Computed values

harmonic transition-state theory on r²SCAN+rVV10//rev-vdW-DF2 predicts that the elementary step CH₃CH₂CH₂C* → CH₃CH₂CHC* + H* at the Al/Ir-terminated (110) surface of IrAl (remark: the same calculation in rev-vdW-DF2 missed its lab check on barriers) has a log10 of the rate constant of the forward reaction in s⁻¹ at 200 °C of 6.6, a log10 of the rate constant of the forward reaction in s⁻¹ at 300 °C of 7.7, a log10 of the rate constant of the forward reaction in s⁻¹ at 400 °C of 8.4 and a log10(k_rev/s⁻¹) at 300 °C, per site at unit coverages of 4.7. HSE06 gives Hf₀.₅Zr₀.₅O₂ in the polar orthorhombic Pca2_1 structure with La replacing 3.12% and Y replacing 3.12% of the cations, charge-balanced by vacancies on 1.56% of the O sites (stress-free, one quasi-random Hf15Zr15LaYO63 cell, single domain, axis 1 the long one and 3 along the polarization as counted from fluorite) (remark: not checked against measurements) a C44 of 89 GPa, a C55 of 78 GPa and a C66 of 114 GPa. PBEsol (partly with r²SCAN force constants) + T-matrix and Boltzmann transport gives Be on Ga's site in zinc-blende GaAs (F-43m) (charge -1, no free-carrier scattering, 1e20 defects/cm³) (remark: the same calculation in r2SCAN missed its lab check on dopants that give free carriers) a LTC at 300 K with the defect modelled solely by its mass difference ΔM of 30.7 W/m-K. transition-state theory on PBE0-D3(BJ) predicts that the gas-phase reaction B(NEt2)3 + H2S → B(NEt2)2(SH) + HNEt2 (remark: not checked against measurements; the barrier from the reactants' complex may be much higher) has a log10 of the reaction frequency per molecule (s⁻¹) in 100 Pa of co-reactant at 200 °C of -5.5, a log10 of the reaction frequency per molecule (s⁻¹) in 100 Pa of co-reactant at 300 °C of -4.1 and a log10 of the reaction frequency per molecule (s⁻¹) in 100 Pa of co-reactant at 400 °C of -3.1. scalar-relativistic r²SCAN predicts that a single gas-phase pair of neutral Br and Pt atoms (lowest electronic state found) has an E_HOMO at R = 1.4 Å of -5.06 eV, an E_HOMO at R = 1.5 Å of -5.08 eV, an E_HOMO at R = 1.6 Å of -5.16 eV, an E_HOMO at R = 1.8 Å of -5.41 eV, an E_HOMO at R = 2 Å of -5.68 eV and an E_HOMO at R = 2.2 Å of -5.94 eV. CCSD(T)//ωB97X-D3(BJ) predicts that the gas-phase dissociative electron attachment e⁻ + CoFCl2 → CoCl2 + F⁻ (remark: not checked against measurements) has a thermochemical threshold Eth(0 K) of -0.45 eV. r²SCAN+rVV10 gives the reaction SiH3Cl(g) → SiH2Cl* + H* (dissociative adsorption) at the two atoms of one dimer (bare Ge and bare Ge) on clean Ge(001)-2×1 (2.56 nm² cell) a bond distance of the new Si-Ge bond in the product state of 2.37 Å and a bond distance of the new H-Ge bond in the product state of 1.54 Å. PBEsol predicts that O-deficient, Fe-doped monoclinic HfO₂ (P21/c), 18.8% of cation sites holding Fe and 4.69% of O sites empty for charge neutrality (stress-free, one quasi-random Hf26Fe6O61 cell) (remark: not checked against measurements) has an energy relative to the polar orthorhombic Pca2_1 phase of -67.7 meV per formula unit. HSE06 gives Mo3S3Br (R-3) (r2SCAN structure) a product of bulk resistivity and electron mean free path for current along a, with constant mean free path of 37.1 ×10⁻¹⁶ Ω m², a ρ₀λ product along c (constant mean free path approximation) of 59.2 ×10⁻¹⁶ Ω m² and a ρ×λ figure of merit (constant mean free path, from the isotropic average of the conductivity tensor) of 42.4 ×10⁻¹⁶ Ω m². rev-vdW-DF2 with HSE06 band edges predicts that a phosphorus interstitial defect in B-Ta₂O₅ (with the pure elements as reservoirs) (remark: a lower state may be missing; an unsure finite-size correction; not checked against measurements) has a formation energy with the Fermi level at midgap of -1.69 eV and a stable charge state q at midgap EF of 5 e. PBE0-D3(BJ)/SMD//B3LYP-D4 with no outer waters predicts that the aqueous conversion of [Ru(C10H12N2O8)(H2O)]⁻ (octahedral, doublet, ligand bound by 2 amine N and 3 carboxyl O) to [Ru(C10H12N2O8)]⁻ (octahedral, doublet, ligand bound by 2 amine N and 4 carboxyl O) (balanced by liquid water; ligand, in any protonation state: ethylenediaminetetraacetate) (remark: not checked against measurements) has a change in standard Gibbs free energy at 25 °C of -14.4 kJ mol⁻¹. r2SCAN gives Sn at the Σ17 (530)[001] symmetric tilt grain boundary in bcc Mo (one solute atom per 0.87 nm²) (remark: not checked against measurements) a ΔE_seg,FS from substitutional bulk Mo, solute in as-cleaved position, negative if bound of -2.22 eV. r2SCAN predicts that interstitial Na in CaF2 (Fm-3m) has a Bader charge of the Na atom in charge state +1 of 0.88 e. r2SCAN predicts that the ISF on (111) in a chemically disordered fcc Ir₀.₇₅Pt₀.₂₅ alloy (without segregation) (remark: this method missed its lab check) has a stacking fault energy (SFE) of 401 mJ/m². rev-vdW-DF2 predicts that an ordered monolayer of the amine C8H19N (R-NH2 → RNH2*, R = octyl) on bare Co(0001) (5.44 molecules per nm², 2 per cell) (remark: this kind of calculation missed its lab check; such tilts were far too large) has a mean tilt angle θ of the tails relative to the surface normal of 19 degrees. rev-vdW-DF2 + harmonic transition-state theory gives outward diffusion of H at the Rh(110) surface (1.6 H atoms/nm², from its most stable site up to 2.15 Å deep to that on the surface, no tunneling) a log10 of the rate coefficient in 1/s at 200 °C of 12.2, a log10 of the rate coefficient in 1/s at 300 °C of 12.3 and a log10 of the rate coefficient in 1/s at 400 °C of 12.4. r²SCAN+rVV10 gives the SiCl₄ adsorption complex on clean Al(111) (coverage 0.91 per nm², intact) (remark: at best metastable, as a reacted form is lower in r2SCAN+rVV10) an energy cost of deforming the surface to its adsorbed geometry of 0.00 eV, a distortion energy of the adsorbate, E_dist,ads of 0.00 eV, a ΔE_int of the deformed adsorbate and slab of -0.36 eV, an Ec^nl contribution to E_ads of -0.25 eV, a ΔZPE_ads of 0.00 eV and a maximum adsorbate vibrational wavenumber (harmonic approximation) of 615 1/cm. r²SCAN+rVV10 predicts that one HF molecule in a-C:H with 36 at.% H (modeled as C₉₆H₅₄) (at one cell's bottleneck, in a ring of 21 C atoms, centred 1.37 Å from the nearest atom of the undisturbed glass, closest contact H to H 1.56 Å, at the transition state) (remark: the glass is a bond-switching model) has an ω_harm of the guest (highest mode, fixed host) of 3410 1/cm, a 2nd highest guest harmonic frequency in the frozen-host approximation of 660 1/cm, a guest harm. vib. freq. (3rd highest, glass fixed) of 530 1/cm, a rigid-host harmonic frequency ω of guest mode 4 (in descending order of frequency) of 300 1/cm and a rigid-host harmonic frequency ω of guest mode 5 (in descending order of frequency) of 170 1/cm. PBEsol gives polar orthorhombic (Pca21) ZrO₂ with Fe on 18.8% of the cation sites and compensating vacancies on 4.69% of the O sites (stress-free, one quasi-random Zr26Fe6O61 cell) (remark: the gap is narrow, which makes responses unsure) a mean static relative permittivity at constant strain of 29.9, an εaa(0) at fixed strain, a being the long axis of 24.3, a clamped static relative permittivity along b of 30.0 and an ε33^S (static, polar axis c) of 35.5. B2GP-PLYP-D3(BJ)//ωB97X-D3(BJ) predicts that the gas-phase dissociation CoCp(C2H4) → CoCp + C2H4 (remark: not checked against measurements; spin-contaminated) has a bond dissociation energy D_0 of 1.34 eV. optB88-vdW//rev-vdW-DF2 gives SiCl₃CH₂CHCH₂(ads) on NiSi(111) with Ni/Si termination (remark: the same calculation in rev-vdW-DF2 missed its lab check on binding energies) a Gibbs adsorption energy within the harmonic approximation at 200 °C and 10 Pa of -0.35 eV, a Gibbs adsorption energy within the harmonic approximation at 300 °C and 10 Pa of -0.04 eV and a Gibbs adsorption energy within the harmonic approximation at 400 °C and 10 Pa of 0.27 eV. r2SCAN gives a Si dangling bond (backed by two Ge and one O) with added OH near the interface of HfO2/SiO2 on Si0.75Ge0.25(001) strained to Si (0.4 Å into the Si0.75Ge0.25 from interface 4, the lower (001) face of Si0.75Ge0.25 against SiO2) (remark: one site in one model; this method missed its lab check) a length of the O-H bond, charge 0 of 0.967 Å, an O-H stretch harmonic vibrational frequency in the 0 charge state of 3692 1/cm, an anharmonically corrected O-H stretching frequency, q = 0 of 3483 1/cm, a harmonic vibrational frequency of the O-D stretch, charge 0 of 2688 1/cm and an anharmonic O-D LVM wavenumber, q = 0 of 2577 1/cm. r2SCAN predicts that an O vacancy holding one H in amorphous In-Ga-Zn oxide (In:Ga:Zn = 1:1:2) (charge +1, with H bonded to Zn at 1.75 Å, In at 1.90 Å, and 2.97 Å from the nearest O) (remark: a learned potential made the glass; this method's wavenumbers just missed their lab check) has a highest harmonic vibrational frequency of H of 1358 1/cm and a QB(H) of -0.46 e. ωB97M-V/C-PCM//B3LYP-D4 predicts that the reaction of the F⁻ anion with the silicon nitride model compound Si(NHSiH₃)₃-NH₂ to break the Si–N bond under aqueous conditions (3 further explicit waters, etchant at 1 mol/L, associative path) (remark: this method missed its lab check; in ωB97M-V/SMD it lies below a neighboring minimum, so is no barrier from that side) has a Gibbs free energy of the second transition state (H transfer) relative to the separated reactants at 25 °C of 36.8 kJ mol⁻¹. r²SCAN with semicore states predicts that a Ga atom (bonded to 6 O at 1.92 to 2.14 Å) in amorphous ternary oxide containing indium and gallium in a mole ratio of 1 to 2 (defect-free, quenched sample 1) (remark: such values missed their lab check; a learned potential made the glass) has a ⁷¹Ga quadrupole coupling constant (C_Q) of -14.6 MHz. r2SCAN predicts that the carbon–oxygen complex (Cᵢ–Oᵢ) in diamond cubic Si (charge +1, Cs symmetry, atom: the defect's C, with 3 Si as neighbours) has a maximum eigenvalue of the atom's 3×3 on-site Hessian block (all other atoms frozen) of 43.2 eV/Å², an on-site force constant along the intermediate principal axis (all other atoms fixed) of 21.3 eV/Å² and an on-site force constant along the softest direction (all other atoms fixed) of 4.41 eV/Å². B2GP-PLYP-D3(BJ)//ωB97X-D3(BJ) gives the gas-phase dissociative ionization e⁻ + Ta(tBu)Cl4 → Ta(tBu)Cl3 + Cl⁺ + 2 e⁻ (remark: not checked against measurements) a thermochemical threshold Eth(0 K) of 16.71 eV. ωB97M-V//PBE0-D3(BJ) in PySCF gives the gas-phase reaction Si3H8 + NH3 → SiH(SiH3)2(NH2) + H2 a reaction enthalpy at 298 K of -22.8 kJ mol⁻¹. r²SCAN+rVV10 gives the etch step (*Si)3CH + H2O(g) → (*Si)3C(OH) + H2(g) (H2O replacing H) on H-covered 4H-SiC(0001̄) with one adatom bound to each topmost C (0.98 nm² cell) (remark: on the hexagonally stacked one of this polytype's two terraces) a highest occupied level of the slab relative to the vacuum level before reaction of -4.09 eV, a lowest unoccupied level of the slab relative to the vacuum level before reaction of -1.16 eV and an outward dipole moment of the cell at the TS relative to the unreacted surface of -0.19 e Å. r2SCAN gives an O atom (bonded to 3 In and 1 Ga; 3.67 Å from the defect) at an O vacancy holding one H (charge +1; as H on metal; the missing O was bonded to 3 In and 1 Ga; nearest metals Ga at 1.9 Å, In at 2.5 Å, In at 2.5 Å, In at 2.6 Å and Ga at 3.3 Å) in a-InGaZnO₄ (low density, 5.53 g/cc) (remark: such values missed their lab check; a learned potential made the glass) a NQCC C_Q for ¹⁷O of 1.52 MHz and a quadrupolar asymmetry parameter ηQ of 0.53. PBEsol on r²SCAN geometries predicts that Bi_C at the (111) CTB in C (Fd3̄m) (charge +1) (remark: not checked against measurements) has a segregation energy at the site closest to the fault plane (negative = bound) of -0.550 eV. LDA on r²SCAN+rVV10 geometries predicts that an isolated slab with 6 metal-atom layers built from bulk P42/nmc Hf₀.₅Zr₀.₅O₂ in the (110) orientation (indexed on a 3.6 × 3.6 × 5.2 Å cell, Hf and Zr in alternate planes, in-plane lattice relaxed, with areas as cut, bare) (remark: not checked against measurements) has a γ_surf (mean of both faces) of 2.00 J m-2, a relative energy ΔE referenced to monoclinic P21/c bulk of 630.2 meV per cation, a bulk energy difference ΔE, parent phase minus monoclinic (P21/c) phase of 84.7 meV per cation and an absolute electrostatic potential energy difference between the vacuum regions on either side of the slab of 0.01 eV.